{"formula": "bixbyite Lu2O3", "xc": "r2SCAN", "lattice thermal conductivity along the most conductive direction at 300 K (BTE, r2SCAN) [W m⁻¹ K⁻¹]": 13.79, "r2SCAN isotope effect P = (κ_pure − κ_nat)/κ_nat on the lattice thermal conductivity at 300 K [%]": 0.4}
{"formula": "monoclinic Al5Sb3Te3", "sg": "Cm, no. 8", "case": "temperature: 300", "xc": "r2SCAN", "lattice thermal conductivity along the most conductive direction at 300 K (BTE, r2SCAN) [W m⁻¹ K⁻¹]": 11.40, "lattice contribution to the thermal conductivity at 300 K (directional average, single isotope per element, r2SCAN + BTE) [W m⁻¹ K⁻¹]": 10.64, "proportion of heat-carrying phonon scattering due to four-phonon interactions in an r2SCAN BTE calculation at 300 K [%]": 10.0, "r2SCAN BTE mean free path Λ50 at 50% thermal conductivity accumulation at 300 K [nm]": 121.7, "κ_lat along the a axis at 300 K from the phonon Boltzmann equation in r2SCAN [W m⁻¹ K⁻¹]": 11.10, "r2SCAN lattice thermal conductivity κL in the b direction at 300 K from the phonon Boltzmann equation [W m⁻¹ K⁻¹]": 9.20}
{"formula": "rhombohedral YSc3S6", "sg": "R-3, no. 148", "xc": "r²SCAN+rVV10", "lattice thermal conductivity along the most conductive direction at 300 K (BTE, r2SCAN) [W m⁻¹ K⁻¹]": 3.47}
{"formula": "orthorhombic Cu2SiO3", "sg": "Cmc21, no. 36", "xc": "r2SCAN", "lattice thermal conductivity along the most conductive direction at 300 K (BTE, r2SCAN) [W m⁻¹ K⁻¹]": 4.74}
{"formula": "Ag2In2GeS6", "sg": "Cc", "xc": "r2SCAN", "lattice thermal conductivity along the most conductive direction at 300 K (BTE, r2SCAN) [W m⁻¹ K⁻¹]": 0.80}
{"formula": "tetragonal InAsS4", "sg": "I-4, no. 82", "xc": "r²SCAN+rVV10", "lattice thermal conductivity along the most conductive direction at 300 K (BTE, r2SCAN) [W m⁻¹ K⁻¹]": 3.37}
{"formula": "trigonal Bi2MgO6", "sg": "P-31m, no. 162", "xc": "r2SCAN", "lattice thermal conductivity along the most conductive direction at 300 K (BTE, r2SCAN) [W m⁻¹ K⁻¹]": 7.75}
{"formula": "orthorhombic La2PdSe3", "sg": "Pnma, no. 62", "xc": "r²SCAN+rVV10", "lattice thermal conductivity along the most conductive direction at 300 K (BTE, r2SCAN) [W m⁻¹ K⁻¹]": 1.02}
{"formula": "orthorhombic Mg2WO5", "sg": "Cmcm, no. 63", "xc": "r2SCAN", "lattice thermal conductivity along the most conductive direction at 300 K (BTE, r2SCAN) [W m⁻¹ K⁻¹]": 5.19}
{"formula": "monoclinic Ba3In2P4", "sg": "C2/c, no. 15", "xc": "r²SCAN+rVV10", "lattice thermal conductivity along the most conductive direction at 300 K (BTE, r2SCAN) [W m⁻¹ K⁻¹]": 1.71}
{"formula": "tetragonal Ga2SiTe", "sg": "I-42d, no. 122", "xc": "r²SCAN+rVV10", "lattice thermal conductivity along the most conductive direction at 300 K (BTE, r2SCAN) [W m⁻¹ K⁻¹]": 12.75}
{"formula": "monoclinic Hg2Zn2TeSe3", "sg": "C2, no. 5", "xc": "r²SCAN+rVV10", "lattice thermal conductivity along the most conductive direction at 300 K (BTE, r2SCAN) [W m⁻¹ K⁻¹]": 0.86}
{"formula": "monoclinic Sc2Se2S", "sg": "C2/m, no. 12", "xc": "r2SCAN", "lattice thermal conductivity along the most conductive direction at 300 K (BTE, r2SCAN) [W m⁻¹ K⁻¹]": 4.52, "lattice contribution to the thermal conductivity at 300 K (directional average, single isotope per element, r2SCAN + BTE) [W m⁻¹ K⁻¹]": 4.32, "proportion of heat-carrying phonon scattering due to four-phonon interactions in an r2SCAN BTE calculation at 300 K [%]": 4.7, "r2SCAN BTE mean free path Λ50 at 50% thermal conductivity accumulation at 300 K [nm]": 32.5, "κ_lat along the a axis at 300 K from the phonon Boltzmann equation in r2SCAN [W m⁻¹ K⁻¹]": 4.49, "r2SCAN lattice thermal conductivity κL in the b direction at 300 K from the phonon Boltzmann equation [W m⁻¹ K⁻¹]": 4.38}
{"formula": "RhSb2", "sg": "P21/c", "xc": "r2SCAN", "lattice thermal conductivity along the most conductive direction at 300 K (BTE, r2SCAN) [W m⁻¹ K⁻¹]": 17.82, "r2SCAN isotope effect P = (κ_pure − κ_nat)/κ_nat on the lattice thermal conductivity at 300 K [%]": 1.19}
{"formula": "orthorhombic MgBe2Se3", "sg": "Cmc21, no. 36", "case": "temperature: 300, grain: 20", "xc": "r2SCAN", "lattice thermal conductivity along the most conductive direction at 300 K (BTE, r2SCAN) [W m⁻¹ K⁻¹]": 21.73, "lattice contribution to the thermal conductivity at 300 K (directional average, single isotope per element, r2SCAN + BTE) [W m⁻¹ K⁻¹]": 22.68, "proportion of heat-carrying phonon scattering due to four-phonon interactions in an r2SCAN BTE calculation at 300 K [%]": 6.6, "r2SCAN BTE mean free path Λ50 at 50% thermal conductivity accumulation at 300 K [nm]": 182.9, "κ_lat along the a axis at 300 K from the phonon Boltzmann equation in r2SCAN [W m⁻¹ K⁻¹]": 18.12, "r2SCAN lattice thermal conductivity κL in the b direction at 300 K from the phonon Boltzmann equation [W m⁻¹ K⁻¹]": 21.02}
{"formula": "rhombohedral Al4C3", "sg": "R-3m", "xc": "r2SCAN", "lattice thermal conductivity along the most conductive direction at 300 K (BTE, r2SCAN) [W m⁻¹ K⁻¹]": 28.51}